Calculated properties

When an ordered monolayer of the carboxylic acid C7H6O2 (R-COOH → RCOO* + ½ H2, R = phenyl) on bare (0001)-oriented cobalt surface (3.17 molecules per nm², 1 per cell) is calculated with rev-vdW-DF2 (remark: this kind of calculation missed its lab check; such changes were mostly too negative), the work function change upon coating is -1.50 eV.
When thermal ALD of iridium films on Ir(111) from IrCl₃, with CH₃OH as the second reactant (doses: 10 Pa for 2 s then 100 Pa for 10 s, with 5 s purges) is calculated with a mean-field microkinetic model on optB88-vdW//rev-vdW-DF2 (worse than guessing on published processes) (remark: this model missed its lab check; no growth of Ir; that may be false, as this functional puts deposition too far uphill), the net Ir atom uptake per ALD cycle at 100 °C is 0.00 atoms/nm² and the net Ir atom uptake per ALD cycle at 200 °C is 0.15 atoms/nm².
We ran CCSD(T)//ωB97X-D3(BJ) on the gas-phase dissociative electron attachment e⁻ + SiH2Et → SiH2⁻ + C2H5 (remark: not checked against measurements) and found that its 0 K thermochemical threshold energy is 1.50 eV.
We ran RPBE//r2SCAN+rVV10 on the reaction Cl* + H* → HCl(g) (recombinative desorption) at neighbouring atoms of two dimers in one row (Si-Cl and Si-H) on Si₀.₅Ge₀.₅(001)-(2×1):H, with the reaction site excluded from the H coverage (2.46 nm² cell) (remark: not checked against measurements; one random arrangement of the alloy) and found that its overall reaction energy, products separated is 2.78 eV, its reaction energy, final state = products on the surface before desorption is 2.81 eV and its product desorption energy is -0.03 eV.
We ran HSE06 on r2SCAN geometries on an extra K atom in porous organosilicate glass (SiCOH) with two methyl groups to three Si (mean over cells' lowest sites) (remark: not checked against measurements; the glass is a bond-switching model; charge or spin leaves the guest in some cells) and found that its trap level Et − Ev (0/+) is 6.03 eV.
When free-standing TiO₂(100) (α-PbO₂-type parent phase, Pbcn, No. 60, thickness of 4 cation layers) (indexed on a 4.5 × 5.5 × 4.9 Å cell, bare) is calculated with HSE06 on r2SCAN+rVV10 geometries (remark: not checked against measurements; the k-mesh can miss a band edge), the electron affinity measured from the bulk EC to the mean of the two surface vacuum levels is 4.73 eV.
We ran RPBE//rev-vdW-DF2 on decomposition of adsorbed Mo(CO)₄ to adsorbed Mo(CO)₃ and adsorbed CO on the Mo(321) surface and found that its intrinsic activation energy of the surface step, from the adsorbed reactant is 0.71 eV.
When a Si atom (bonded to 2 O at 1.65 Å, 1 Si at 2.30 Å and 1 Ge at 2.39 Å; 0.6 Å into the amorphous SiO2 from the interface) in a stack of SiO₂/Si₀.₇₅Ge₀.₂₅(001) strained to Si is calculated with DFT-HSE06 (remark: one small model of the interface; the alloy is an ordered stand-in), the q_IAO(Si) in the ground state is 1.06 e.
We ran r2SCAN+rVV10 on a w-Al₀.₆₇Sc₀.₃₃N(0001) capacitor (Mo(110) electrodes, shorted, V = 0) (8 cation planes thick, ordered alloy with zigzag chains of the rarer cation, bcc Mo strained to fit the film, abrupt single-domain model, with 1 N added for each outermost cation at its top interface, polarized away from the top interface) (remark: not checked against measurements) and found that its bulk-averaged out-of-plane polar cation–anion offset Δz_bulk is 0.50 Å.
We ran HSE06 ΔSCF on r2SCAN+rVV10 geometries on an O atom (bonded to Mo) of intact adsorbed MoO2Cl2 on p(2×2) asymmetric-dimer reconstruction of clean Ge(100) (coverage 0.78 per nm²) (remark: its lab check passed, but had no case like this; less sure, as electrons probably drifted into a level that the hole pulls down) and found that its binding energy Eb of the oxygen 1s level with respect to the vacuum level of the surface without adsorbates (calibrated to one measured line) is 535.70 eV.
When the dissociation of adsorbed COOH into adsorbed CO and OH on the Al-terminated Al₃Ta(110) surface is calculated with RPBE//rev-vdW-DF2, the intrinsic activation energy of the surface step, from the adsorbed reactant is 0.90 eV.
We ran r2SCAN+rVV10 on the reaction H(surface) + HI(g) → I(surface) + H2(g) on Si(111), with one H on each top Si atom, after replacing 2.6 H per nm² by I (1.15 nm² cell) (remark: this method missed its lab check on metals) and found that its mean energy of reaction for building up this coverage from zero is -1.00 eV and its interval-averaged reaction energy (coverage from 0.9/nm² to the current coverage) is -1.00 eV.
We ran r2SCAN-D4//ωB97X-D3(BJ) on the gas-phase dissociation Al(CH2SiMe3)Cl2 → Al(CH2SiMe3)Cl + Cl (remark: not checked against measurements) and found that its BDE(0 K) is 5.03 eV.
We ran rev-vdW-DF2 on an adlayer of atomic N on Si-terminated IrSi(011) (axes b < a < c) (1.57 nm² cell) (remark: the surface itself rearranges; at best metastable in rev-vdW-DF2; the thin slab's top layer has slid) and found that its work function Φ at 10.2 nm⁻² is 5.65 eV, its average Bader charge per adsorbate at a coverage of 10.2 nm⁻² is -1.76 e, its work function Φ at 11.4 nm⁻² is 5.38 eV and its average Bader charge per adsorbate at a coverage of 11.4 nm⁻² is -1.70 e.
We ran harmonic transition-state theory on r2SCAN+rVV10//rev-vdW-DF2 on the elementary step CH₃N* + * → CH₂N* + H* on Al₃Ti(110) with Al termination (remark: the same calculation in rev-vdW-DF2 missed its lab check on barriers) and found that its log10(kf/s⁻¹) at 200 °C is 2.1, its log10(kf/s⁻¹) at 300 °C is 3.9, its log10(kf/s⁻¹) at 400 °C is 5.3 and its log10 of the reverse rate coefficient in s⁻¹ per surface site at 300 °C, for unit coverages of the reacting species is 8.1.
We ran scalar-relativistic r2SCAN on a neutral Cu atom interacting with a neutral Nb atom in vacuum (lowest electronic state found) and found that its relative energy E_rel of the second-lowest vs. the lowest electronic configuration found at 0.3 Å is 0.79 eV, its relative energy E_rel of the second-lowest vs. the lowest electronic configuration found at 0.35 Å is 0.49 eV, its relative energy E_rel of the second-lowest vs. the lowest electronic configuration found at 0.4 Å is 0.03 eV, its relative energy E_rel of the second-lowest vs. the lowest electronic configuration found at 0.45 Å is 0.96 eV, its relative energy E_rel of the second-lowest vs. the lowest electronic configuration found at 0.6 Å is 0.73 eV and its relative energy E_rel of the second-lowest vs. the lowest electronic configuration found at 1.1 Å is 0.98 eV.
When monoclinic (P21/c) ZrO2 with uncompensated vacancies on 3.12% of the O sites (clamped to the polar phase's (001) plane at -2% biaxial strain, in its own lowest orientation, Zr32O62 cell) is calculated with DFT-PBEsol (remark: not checked against measurements; the gap is narrow, which makes responses unsure), the mean strain-clamped static permittivity, electronic plus ionic is 20.3, the ε⊥ at constant strain (long axis ∥ film normal, twofold axis in the film plane) is 16.9, the average high-frequency dielectric constant ε∞ is 6.15, the minimum principal static dielectric constant (clamped, constant strain) is 16.7, the middle principal static relative permittivity at fixed strain is 21.5 and the largest principal static dielectric constant at fixed strain is 22.7.
We ran r2SCAN+rVV10 on Pca21-phase HfO₂ in which Ce fills adjacent cation planes normal to a in turn, on 12.5% of the cation sites (stress-free, Hf28Ce4O64 cell, single domain, axis 1 the long one and 3 along the polarization as counted from fluorite) (remark: not checked against measurements) and found that its d33 is -3.4 pm/V, its d31 is -2.2 pm/V, its d32 is -2.3 pm/V, its d15 is -2.1 pm/V, its d24 is 6.9 pm/V and its effective d33,f of a film clamped by its substrate, along c is -4.88 pm/V.
When a Zr atom (in C11H24N3Zr; bonded to 3 N and 5 C, and to O of the surface) of reacted ZrCp(NMe2)3 (turned into C11H24N3Zr (with H from the slab, on Ga and O)) on amorphous InGaZnO4 with 6.9 OH per nm² (coverage 0.86 per nm²) is calculated with r2SCAN on r2SCAN+rVV10 geometries (remark: one small patch, and a learned potential made the glass; the surface is metastable, as it has a lower form; other products may be lower), the Bader atomic charge q(Zr) in the electronic ground state is 2.35 e, the Bader charge of Zr with the core hole (hole charge included) is 2.23 e and the screening electrons gained by the adsorbate with the core hole (Bader count, which overstates charge transfer) is 0.21.
We ran HSE06 on r2SCAN+rVV10 geometries on a 5-layer stack of BN in Ab Ba Ab Ba Ab stacking (sites lettered from the bottom, anions in capitals) (remark: not checked against measurements) and found that its valence band edge vs. the vacuum level above the top surface (at 0.93 of the way along Γ→K) is -6.613 eV, its proportion of the valence-band-edge state localised in layer 1 from the bottom is 13 %, its proportion of the valence-band-edge state localised in layer 2 from the bottom is 24 %, its proportion of the valence-band-edge state localised in layer 3 from the bottom is 26 %, its proportion of the valence-band-edge state localised in layer 4 from the bottom is 24 % and its proportion of the valence-band-edge state localised in layer 5 from the bottom is 13 %.
We ran DFT-r2SCAN on Zr₃As₂ (space group Pnma) (r2SCAN structure, axes b < c < a) and found that its (ρ₀λ)_a, constant mean free path is 31.8 ×10⁻¹⁶ Ω m², its product of bulk resistivity and electron mean free path for current along b, with constant mean free path is 39.1 ×10⁻¹⁶ Ω m², its ρλ along the c axis at constant λ is 26.2 ×10⁻¹⁶ Ω m² and its ρλ (constant λ, from direction-averaged σ) is 31.5 ×10⁻¹⁶ Ω m².
We ran transition-state theory on rev-vdW-DF2//r2SCAN+rVV10 on the reaction Ta(NMe2)5 → Ta(NMe2)4* + NMe2* (Ta(NMe2)5 = pentakis(dimethylamido)tantalum) at a full inhibitor layer of butanethiol (bound by BuSH → C4H9S* + ½ H2; 6.1 per nm²), less one molecule per cell, on bare Cu(111) (1.48 nm² cell, gas at 10 Pa) (remark: not checked against measurements; a product has no bond to the surface, and might desorb; a surface atom is drawn up, over an unknown barrier; an unconfirmed saddle; the product can fall back, so it assumes a further step that takes 1 s; with estimated vibrations) and found that its lg(r_net / s⁻¹) per site, competing pathways excluded, T = 150 °C is -36.8, its lg(r_net / s⁻¹) per site, competing pathways excluded, T = 250 °C is -32.7 and its lg(r_net / s⁻¹) per site, competing pathways excluded, T = 350 °C is -29.8.
We ran optB88-vdW on rev-vdW-DF2 geometries on an ordered monolayer of the phosphonic acid C10H6F17O3P (R-PO(OH)2 → RPO3* + H2, R = 1H,1H,2H,2H-perfluorodecyl) on bare Ru(0001) (2.65 molecules per nm², 1 per cell) (remark: not checked against measurements) and found that its grafting energy per molecule from the vapour onto the ungrafted surface (favourable when negative) is -2.99 eV.
We ran r2SCAN+rVV10 on one Sb atom on free-standing monolayer 1H-MoS2 with Re in place of one Mo (remark: this method missed its lab check; may not be converged; a lower state that displaces an atom of the sheet isn't counted) and found that its E_ads at the most favorable site, referenced to the isolated atom, positive for binding is 0.70 eV, its most favorable site energy measured from bulk antimony is 2.09 eV and its relative energy of the deepest site (zero: adatom on pristine sheet) is -0.42 eV.